First-principles data

[revTPSS] Si2S3O [#5]: mean atomic volume = 20.7 A^3/atom
[DFT (PBEsol)] IrNi7 [#225], substitutional Ag impurity at the Ni site (next to 2 Ir and 10 Ni), 1 in 28: lattice parameter a = 7.093 angstrom, average bond length at the dopant site (12 nearest neighbors) = 2.572 angstrom, volumetric strain based on volume per atom = 1.805 %
[hybrid DFT (HSE06)] Ta8Zn, slab cut parallel to the (110) plane, about 14 Å thick, with Zr for the outermost Ta: density of states within about 0.2 eV of the Fermi energy = 0.933 states/eV per atom
[DFT (LDA)] yttrium scandate [#62], substitutional Au impurity at the Sc site, 1 in 8: calculated widest gap in the density of states around E_F = 2.191 eV, calculated occupied-unoccupied gap = 0.000 eV [measured: YScO3 (amorphous): band gap = 6.0 eV (film)]
[SevenNet-0 (machine-learned potential)] Ta2Cr2MoFe [#12]: B_0 = 211 GPa
[DFT (r2SCAN)] TaRuNi4 [#216], neutral Ru antisite on the Ta site, 24-atom cell, from the pure elements: defect formation energy = 1.87 eV
[DFT (r2SCAN)] Y2Cr2CSi2 [#12], neutral Cr antisite on the Y site, 28-atom cell, from the pure elements (remark: doubtful: the cells may be in different spin or electronic states, so their differences needn't come from the stated change): defect formation energy = 2.15 eV
[DFT (LDA)] ordered Ca2Pb3As3O12Br0.5Cl0.5 [#147]: effective mass of electrons = 1.01 mₑ
[DFT (LDA)] Al4GaN3As2 [P1] (remark: doubtful: it includes the strain energy of another functional's geometry): enthalpy of mixing ΔH_mix from the C2 end members Ga5N3As2 and Al5N3As2 = 17.69 meV atom⁻¹
[DFT (r2SCAN)] Zr2AgAl2 [#127], neutral Ag antisite on the Zr site, 40-atom cell: density of states within about 0.4 eV of the Fermi energy = 0.487 states/eV per atom
[MS1] Ti2IrGe2 [C2/m], Sb substituting for Ge (4-fold site), 1 in 12: density of states within about 0.4 eV of the Fermi energy = 0.588 states/eV per atom
[SevenNet-l3i5+D3(BJ) (machine-learned potential)] PbAl2TiO6 [#15], neutral Ti vacancy defect, 40-atom cell, from the pure elements: defect formation energy = 11.17 eV
[rVV10] GeBiTe3 [#162], freestanding sheet, 1 layer: CBM depth below vacuum = 4.52 eV
[DFT (PBEsol)] ordered PbS0.2Se0.6Te0.2 [#107], (100) face, 4.3 Å film: E_vac − E_VBM = 4.82 eV
[DFT (r2SCAN)] Ni5Si2 [#10], substitutional Pt impurity at the Ni site (11-fold site), 1 in 20: substitution energy E_sub = -0.15 eV
[DFT (r2SCAN)] Ca3Cu4 [#148], neutral interstitial C atom, 28-atom cell, Cu-rich (remark: doubtful: it includes the strain energy of another functional's geometry): defect formation energy = 1.08 eV